Simulation summary

At the r²SCAN level, ZrNbMo2N4 (space group P2/m, no. 10) shows a calculated band gap of 0.0 eV.